Within RPBE, the (110) surface of NiGeAs (Pmn21) (remark: on (110), next to As and Ni) is found to have an energy of H2's fragments side by side in RPBE of 0.64 eV. Within r²SCANh, the scandium osmium molybdenum oxide Sc17OsMo3O36 (P1) is found to have a calculated band gap of 1.28 eV. Within r²SCAN+rVV10, an AlB2-type niobium diboride(11-22) slab (P6/mmm) is found to have a surface energy of 2.35 J/m². the tantalum platinum sulfide Ta2PtS7 (C2/m) was studied in r²SCAN+D4, where its density equals 6.49 g/cm³, its energy above competing phases equals 37 meV/atom and its states at Fermi level equals 0.06 per eV per atom. intermetallic Pd4CuIn (C2/m) was studied in r²SCAN, where its calculated band gap equals 0.00 eV. CuInGeSe4 (I-4) was studied in DD-r²SCANH with spin-orbit coupling, where its calculated band gap equals 1.68 eV. Measurements on CuInGeSe4 (tetragonal) find a band gap of 1.23 eV. Tl8Ti8W7TeO40F8 (C2) was studied in r²SCANh, where its net magnetic moment equals 0.00 μB per atom. Within r²SCAN, intermetallic Ba3Pt2Zn (Pnma) is found to have a density of 7.63 g/cm³, an energy above competing phases of 26 meV/atom, a cohesive energy of 3.86 eV/atom and a states at Fermi level of 0.47 per eV per atom.